First-principles data

Calculations on chalcopyrite ZnGeSb$_2$ with LAK yield a calculated VBM–CBM gap of 0.37 eV.